r²SCAN+rVV10 gives hexagonal CPN₃ in P6₃/mmc a density of 2.21 g cm⁻³, a decomposition energy (negative if stable) of 111 meV/atom and an atomization energy per atom of 5.28 eV/atom.
r2SCAN predicts that Co2Rh in Pnma has a density of 10.22 g cm⁻³, a decomposition energy (negative if stable) of 30 meV/atom, an atomization energy per atom of 4.96 eV/atom and a total DOS at the Fermi energy of 0.74 per eV per atom.
r²SCAN+rVV10 predicts that rhombohedral Ga₃In₅Tl₃AuCs₈ in R3c has a density of 5.42 g cm⁻³, a decomposition energy (negative if stable) of 21 meV/atom and an atomization energy per atom of 2.24 eV/atom.
r2SCAN gives tetragonal Ir₂TiO₆ in P4₂/mnm a density of 9.19 g cm⁻³, a decomposition energy (negative if stable) of 51 meV/atom, an atomization energy per atom of 5.69 eV/atom and a total DOS at the Fermi energy of 0.32 per eV per atom.
r2SCAN gives tetragonal Al₃RuCr in P4mm a density of 5.59 g cm⁻³, an atomization energy per atom of 4.53 eV/atom and a total DOS at the Fermi energy of 0.27 per eV per atom.
r2SCAN predicts that BaMo2O6 in P-1 (no spin) has a density of 5.39 g cm⁻³, an atomization energy per atom of 5.87 eV/atom and a total DOS at the Fermi energy of 0.054 per eV per atom.
r2SCAN gives tetragonal Fe₃YSr₂O₈ in P4/mmm a density of 5.38 g cm⁻³, a decomposition energy (negative if stable) of -12 meV/atom and an atomization energy per atom of 5.72 eV/atom.
r2SCAN predicts that monoclinic WSe₂ in C2/m (spin-paired calculation) has a density of 8.35 g cm⁻³, an atomization energy per atom of 4.86 eV/atom and a total DOS at the Fermi energy of 0.113 per eV per atom. When WSe2 (P63/mmc) is measured, the cohesive energy is 5.13 eV per atom (heats of formation). When WSe2 (hexagonal, P63/mmc) is measured, the density is 9.2 g/cm³ (298 K).
PBEsol gives NaLa2Nb6W3Te3O36 in P-3m1 a density of 5.63 g cm⁻³, a decomposition energy (negative if stable) of 98 meV/atom and a total DOS at the Fermi energy of 0.03 per eV per atom.
r2SCAN gives Co15P49 in R-3 a density of 4.34 g cm⁻³, a decomposition energy (negative if stable) of 26 meV/atom, an atomization energy per atom of 4.15 eV/atom and a total DOS at the Fermi energy of 0.19 per eV per atom.
r²SCAN+rVV10 predicts that orthorhombic Au₅SbS₄ in Cmc2₁ has a density of 9.46 g cm⁻³, a decomposition energy (negative if stable) of 155 meV/atom, an atomization energy per atom of 3.39 eV/atom and a total DOS at the Fermi energy of 0.04 per eV per atom.
r²SCAN+U gives CaCuO2 in C2/m a density of 4.64 g cm⁻³ and a decomposition energy (negative if stable) of 47 meV/atom.
r2SCAN gives triclinic AlSrSbO₄ in P1̄ a density of 4.85 g cm⁻³, a decomposition energy (negative if stable) of 64 meV/atom and an atomization energy per atom of 5.37 eV/atom.
r2SCAN predicts that orthorhombic MoLuGe in Pnma has a density of 10.19 g cm⁻³, a decomposition energy (negative if stable) of 43 meV/atom, an atomization energy per atom of 5.17 eV/atom and a total DOS at the Fermi energy of 0.53 per eV per atom.
r²SCAN+rVV10 predicts that orthorhombic Ba₃Sb₂ in Pnma has a density of 5.00 g cm⁻³, a decomposition energy (negative if stable) of 20 meV/atom and an atomization energy per atom of 3.73 eV/atom.
r2SCAN gives monoclinic Nb₄Si₃ in C2/c a density of 6.83 g cm⁻³, a decomposition energy (negative if stable) of 39 meV/atom, an atomization energy per atom of 6.34 eV/atom and a total DOS at the Fermi energy of 0.50 per eV per atom.
r2SCAN gives triclinic RuGdLa₃I₅ in P1 a density of 5.60 g cm⁻³, a decomposition energy (negative if stable) of 32 meV/atom and an atomization energy per atom of 4.18 eV/atom.
r2SCAN predicts that triclinic FeMnSi₅ in P1̄ has a density of 4.54 g cm⁻³, a decomposition energy (negative if stable) of 69 meV/atom, an atomization energy per atom of 4.62 eV/atom and a total DOS at the Fermi energy of 0.29 per eV per atom.
r²SCAN+rVV10 predicts that hexagonal SnGaNa in P6₃mc has a density of 5.13 g cm⁻³, a decomposition energy (negative if stable) of -21 meV/atom, an atomization energy per atom of 2.79 eV/atom and a total DOS at the Fermi energy of 0.08 per eV per atom.
r²SCAN+rVV10 predicts that orthorhombic Li₆SbN in Cmme has a density of 2.58 g cm⁻³, a decomposition energy (negative if stable) of 67 meV/atom and an atomization energy per atom of 2.69 eV/atom.
r2SCAN gives orthorhombic Al₄CuCo₂Mn in Cmmm a density of 5.83 g cm⁻³, a decomposition energy (negative if stable) of 37 meV/atom, an atomization energy per atom of 4.25 eV/atom and a total DOS at the Fermi energy of 0.37 per eV per atom.
r²SCAN+rVV10 gives monoclinic BiInCdTe in P2/m a density of 6.68 g cm⁻³, an atomization energy per atom of 2.45 eV/atom and a total DOS at the Fermi energy of 0.003 per eV per atom.
r2SCAN predicts that tetragonal Au₂ZnGeS₄ in I4̄ has a density of 5.83 g cm⁻³, a decomposition energy (negative if stable) of 145 meV/atom and an atomization energy per atom of 3.30 eV/atom.
r²SCAN+rVV10 predicts that monoclinic RuCr₂S₅ in Cm has a density of 4.67 g cm⁻³, a decomposition energy (negative if stable) of 91 meV/atom and an atomization energy per atom of 4.54 eV/atom.
r²SCAN+rVV10 gives monoclinic Sn₂PO₄F in P2₁/c (spin-paired calculation) a density of 4.38 g cm⁻³ and an atomization energy per atom of 4.93 eV/atom.
r2SCAN predicts that monoclinic Zr₃Fe₃Mn₂Y₄Ca₄O₂₄ in Cc has a density of 5.12 g cm⁻³, a decomposition energy (negative if stable) of 36 meV/atom and an atomization energy per atom of 6.34 eV/atom.
r2SCAN gives monoclinic AlCoNa₂O₄ in Pc a density of 3.17 g cm⁻³, a decomposition energy (negative if stable) of 121 meV/atom and an atomization energy per atom of 4.81 eV/atom.
r²SCAN+rVV10 predicts that CdI2-type ZrSe₂ has a density of 5.38 g cm⁻³ and an atomization energy per atom of 5.36 eV/atom. In the lab, ZrSe2 (P-3m1) shows a density of 5.47 g/cm³ and a cohesive energy of 5.09 eV per atom (heats of formation).
r2SCAN predicts that orthorhombic Ga₄Co₂Mn in Cmmm has a density of 7.89 g cm⁻³, a decomposition energy (negative if stable) of 24 meV/atom, an atomization energy per atom of 3.63 eV/atom and a total DOS at the Fermi energy of 0.29 per eV per atom.
r2SCAN predicts that MoCo in P4/mmm has a density of 9.78 g cm⁻³, a decomposition energy (negative if stable) of 100 meV/atom, an atomization energy per atom of 5.08 eV/atom and a total DOS at the Fermi energy of 0.48 per eV per atom.
r2SCAN gives trigonal Al₂Ru₃Fe in P3̄m1 a density of 8.71 g cm⁻³, a decomposition energy (negative if stable) of 11 meV/atom, an atomization energy per atom of 5.62 eV/atom and a total DOS at the Fermi energy of 0.73 per eV per atom.
r²SCAN+rVV10 gives TiP2 in Pnma a density of 4.31 g cm⁻³, an atomization energy per atom of 4.92 eV/atom and a total DOS at the Fermi energy of 0.198 per eV per atom. When TiP2 (phase not stated) is measured, the density is 4.272 g/cm³ (X-ray).